Within HSE06 on r²SCAN geometries, a Zn atom (bonded to 4 O; 2.85 Å from the defect) at an O vacancy holding two H (charge 0; as two H on metals; the missing O was bonded to 3 In and 1 Zn; nearest metals In at 2.1 Å, Zn at 2.1 Å, In at 2.2 Å, In at 2.6 Å and Zn at 2.9 Å) in a-InZnO (In:Zn = 1:3) (remark: such values missed their lab check; a learned potential made the glass; the sign means little, as η is near 1) is found to have a quadrupole coupling C_Q of ⁶⁷Zn of -20.7 MHz.

Within optB88-vdW//r²SCAN+rVV10, the reaction SiH2Cl2 → SiH2Cl* + Cl* on bare Ge(100) slab with buckled Ge–Ge dimers in p(2×2) periodicity (1.28 nm² of surface per supercell) (remark: not checked against measurements) is found to have a reaction energy (from the separated reactants to the adsorbed products) of -1.23 eV.

the Si-Si bond-breaking attack of OH⁻(aq) on the Si(SiH3)(OH)F-SiH3 cluster model of silicon (3 additional explicit water molecules, 1 M etchant, associative mechanism) was studied in ωB97M-V/SMD//B3LYP-D4 (remark: this method missed its lab check), where its gas-phase electronic part of the Gibbs energy barrier at 25 °C equals 37.2 kJ/mol, its continuum solvation part of the Gibbs energy barrier at 25 °C equals 5.4 kJ/mol, its zero-point part of the Gibbs energy barrier at 25 °C equals -8.2 kJ/mol, its thermal enthalpy part of the Gibbs energy barrier at 25 °C equals -6.4 kJ/mol and its entropic (-TΔS) part of the Gibbs energy barrier at 25 °C equals 14.8 kJ/mol.

HF2⁻-induced splitting of the Si–O bond in the borosilicate glass model SiF3-OB(OH)2 under aqueous conditions (3 additional explicit water molecules, 1 M etchant, associative mechanism) was studied in LC-ωPBE-D3(BJ)/SMD//B3LYP-D4 (remark: this method missed its lab check; the change with temperature is unreliable), where its log10 of the Eyring rate per bond in s⁻¹ (80 °C, 1 mol/L of etchant) equals 8.1.

Within transition-state theory on rev-vdW-DF2//r²SCAN+rVV10, the reaction H2O(g) → OH* + H* (dissociative adsorption) at the two atoms of one dimer (bare Si and bare Si) on otherwise Cl-covered Si(001)-2×1 (2.36 nm² cell) (remark: r2SCAN+rVV10 missed its lab check on barriers) is found to have a log10 of the rate constant of crossing the barrier in s⁻¹ (from the adsorbed state, 400 °C) of 10.4, a log10 of the rate constant of crossing the barrier in s⁻¹ (from the adsorbed state, 600 °C) of 11.0, a log10 of the rate constant of crossing the barrier in s⁻¹ (from the adsorbed state, 800 °C) of 11.4 and a log10 of the rate constant of crossing the barrier in s⁻¹ (from the adsorbed state, 1000 °C) of 11.6.

HF2⁻-mediated Si–Ge bond scission in the SiGe model cluster SiH2(GeH3)-GeH3 in water (3 additional explicit water molecules, 1 M etchant, associative pathway, not the lowest path found) was studied in LC-ωPBE-D3(BJ)/SMD//B3LYP-D4 (remark: this method missed its lab check; rough, as a constrained structure stands in for a saddle; ωB97M-V's barriers for Ge and SiGe are far above those from measured etch rates), where its Gibbs energy barrier at 25 °C (largest rise from the reactants or any minimum reached first) equals 102.7 kJ/mol.

The reaction APTES → Si(OEt)2(C3H8N)* + OEt* (with further changes of bonds; APTES = (3-aminopropyl)triethoxysilane) on amorphous HfO2 with 6.7×10¹⁴ OH/cm² (1.19 nm² of surface per supercell) was studied in rev-vdW-DF2//r²SCAN+rVV10 (remark: not checked against measurements; one patch of a glass that a learned potential made; other bonds change too), where its reaction energy (from the separated reactants to the adsorbed products) equals -2.19 eV.

Within RPBE//rev-vdW-DF2, Ir(CH2CHCH2)2(CH2CHCH) on the (111) surface of iridium (remark: the same calculation in rev-vdW-DF2 missed its lab check) is found to have a formation energy (against Ir(s), CH4(g) and H2(g)) of 10.79 eV.

supported Ag_5 cluster on bare β-phase Si3N4(0001) (non-reacted adsorption configuration) was studied in DFT-PBEsol (remark: the same calculation in r2SCAN+rVV10 missed its lab check; the surface is metastable, as it has a lower form; the flat form isn't level), where its energy of the heaped or upright form less the flat-lying form equals 0.07 eV.

the reaction Mo(C6H6)* → Mo(cyclo[CCHCHCHCHCH])* + H* on tetragonal MoSi2(112) was studied in non-spin-polarized r²SCAN+rVV10//rev-vdW-DF2 (remark: the same calculation in rev-vdW-DF2 missed its lab check; these minima needn't be the lowest), where its forward barrier from the local minimum just before the transition state equals 2.024 eV and its reverse barrier from the local minimum just after the transition state equals 0.956 eV.

Within CCSD(T)//ωB97X-D3(BJ), the gas-phase bond fission of TiFCl2 yielding TiFCl + Cl (remark: not checked against measurements) is found to have a bond dissociation energy at 0 K of 4.78 eV.

Within DFT-r2SCAN, wurtzite Al0.75Sc0.25N with Ga on 8.33% of the cation sites ((0001) film at 0% biaxial strain, one quasi-random Al32Sc12Ga4N48 cell, lowest unconstrained path found for polarization reversal in 48 formula units) (remark: not checked against measurements) is found to have a switching barrier of 74.3 meV per formula unit.